Calculated properties

GGA-PBEsol predicts that Cu₂Pd₄AuSn (Amm2) has a formation energy of -0.29 eV per atom.
When CdTe (zincblende, F-43m) is measured, the formation enthalpy is -100 kJ/mol. vdW-DF3-opt1 gives CdTe (Pbca) (remark: doubtful: it includes the strain energy of another functional's geometry) a formation energy of -0.30 eV per atom.
GGA-PBEsol predicts that ordered Ti₂Ga₀.₅Al₀.₅N (P-6m2) has a formation energy of -1.32 eV per atom.
BEEF-vdW gives Ti₄Co₅Ag (P4/mmm) (remark: doubtful: it includes the strain energy of another functional's geometry) a formation energy of -0.24 eV per atom.
LAK predicts that PbCdSn₂Se₄ (Cccm) (remark: doubtful: it includes the strain energy of another functional's geometry) has a formation energy of -0.46 eV per atom.
vdW-DF gives BaCdTiSe₄ (P2₁/m) (remark: doubtful: it includes the strain energy of another functional's geometry) a formation energy of -1.27 eV per atom.
SOGGA predicts that ZrPtPd₂ (Cmcm) (remark: doubtful: it includes the strain energy of another functional's geometry) has a formation energy of -0.91 eV per atom.
optB88-vdW gives TaCu2Al (P4/mmm) (remark: doubtful: it includes the strain energy of another functional's geometry) a formation energy of -0.07 eV per atom.
r²SCAN gives Ga₄Al₂PSb₃As₂ (P1) a formation energy of -0.33 eV per atom.
r²SCAN gives Sr₂Ag₂ZrSe₃S₂ (C2/m) a formation energy of -1.48 eV per atom.
HSE gives ordered Sr₀.₅Ca₀.₅ZnSi (P-3m1) (remark: doubtful: it includes the strain energy of another functional's geometry) a formation energy of -0.46 eV per atom.
MACE-MPA-0 (machine-learned potential) gives ordered BaScCuTe₁.₅Se₁.₅ (Cm) a formation energy of -1.32 eV per atom.